{"formula": "slab model of the orthorhombic Pca21 HfO2 (111) surface (free-standing, 5 cation layers)", "case": "polar axis [001], HF-covered surfaces (4 HF/45 Å² each)", "xc": "r2SCAN+rVV10", "remark": "not checked against measurements", "mean bond length of oxygen with 4 cation neighbours on the negatively polarised face [Å]": 2.17, "mean net atomic charge from Bader analysis for oxygen bonded to 4 cations on the face at the negative end of the polarisation [e]": -1.33, "mean Bader charge of H2O bound to no cations (at the polarization's negative face) [e]": 0.07, "average cation–H2O bond length for 1-fold coordinated H2O on the negative polar surface [Å]": 2.12, "Bader charge averaged over H2O species bonded to 1 cation at the surface with negative bound charge [e]": 0.05}
{"formula": "m-ZrO2 (111) slab in vacuum (P21/c, 5 cation layers)", "case": "with 3 adsorbed HCl per face in a 49 Å² surface unit cell", "xc": "r2SCAN+rVV10", "remark": "not checked against measurements", "mean cation–O bond length for 4-coordinate O at the surface [Å]": 2.18, "average Bader charge of surface O_4c [e]": -1.34, "average bond length of surface OH bridging 2 metal atoms [Å]": 2.20, "mean Bader charge qB of surface OH species shared by 2 metal centres [e]": -0.70, "mean surface M–(μ_1-H2O) distance [Å]": 2.22, "mean net Bader charge of H2O attached to 1 cation at the surface [e]": 0.02}
{"formula": "free-standing (110) slab of tetragonal (P42/nmc) Hf0.5Zr0.5O2 with 6 cation layers", "case": "Miller indices referred to a 3.6 × 3.6 × 5.2 Å cell, alternating Hf and Zr planes, 4 H2O adsorbed per 26 Å² cell on each surface", "xc": "r2SCAN+rVV10", "remark": "not checked against measurements", "mean cation–O bond length for 4-coordinate O at the surface [Å]": 2.22, "average Bader charge of surface O_4c [e]": -1.33, "average bond length of surface OH bridging 2 metal atoms [Å]": 2.21, "mean Bader charge qB of surface OH species shared by 2 metal centres [e]": -0.68, "average QTAIM charge of surface H2O without cation coordination [e]": 0.00}
{"formula": "(001)-oriented freestanding β-Ga2O3 (C2/m) film 6 cation layers thick", "case": "Miller indices referred to a 12.2 × 3.0 × 5.8 Å cell, 2×1 surface cell, 2 NH3 adsorbed per 37 Å² cell on each surface", "xc": "r2SCAN+rVV10", "remark": "not checked against measurements; sensitive to the arrangement of H", "average bond length of 4-fold coordinated O at the surface with the higher vacuum level [Å]": 2.01, "average net Bader charge of O with 4 cation neighbors at the face with the higher E_vac [e]": -1.32, "avg. bond length of OH bound to 1 cation (higher-E_vac face) [Å]": 1.83, "mean Bader charge on OH coordinated to 1 cation on the higher-vacuum-level side [e]": -0.68, "mean length of the bonds from μ_2-OH to cations on the higher-vacuum-level face [Å]": 1.95, "average Bader charge of OH bonded to 2 cations on the surface with the higher vacuum level [e]": -0.69}
{"formula": "(110)-cut slab of B1-MgO (Fm-3m) with 7 cationic layers and vacuum on both sides", "case": "without adsorbed species", "xc": "r2SCAN+rVV10", "remark": "not checked against measurements", "mean cation–O bond length for 4-coordinate O at the surface [Å]": 2.06, "average Bader charge of surface O_4c [e]": -1.64}